Computed values

- Mn5H2F8 (Pmn21): r²SCAN+U atomic volume 12.5 Å^3/atom
- LiBiP2O7 (P1): r²SCAN E_form -2.24 eV/atom